- BaGa4O7 (barium gallium oxide) (No. 15): r²SCAN K0 96 GPa
- YIr4B4 (yttrium iridium boride) (No. 137), (001) surface: RPBE RPBE molecular adsorption energy of CH4 -0.22 eV
- PbZn11Ti24O60 (Imm2): r²SCAN formation energy per atom -2.79 eV atom⁻¹
- Tm3N2 (P-3m1): r2SCAN+D4 formation energy per atom -1.71 eV atom⁻¹
- MgV2O5 (magnesium vanadium oxide) (No. 63), (010) surface, on: anion: r2SCAN+U ΔE_ads (CH3, anion site) 0.69 eV
- Ge8Se7S (P-1): the study of doping limits (r2SCAN+rVV10, against HSE06's band edges) n-type doping limit below the CBM 0.54 eV, p-type Fermi-level pinning energy above the valence-band maximum -0.29 eV
- Hf3Cu4Si4 (hafnium copper silicide) (No. 71): r²SCAN shear modulus 94 GPa, Young's modulus (Y) 236 GPa
- AgZn2O(BO3) (No. 14): r2SCAN+rVV10 density 4.79 g cm⁻³, energy relative to the most stable decomposition products 103 meV atom⁻¹, crystal binding energy relative to isolated atoms 4.64 eV atom⁻¹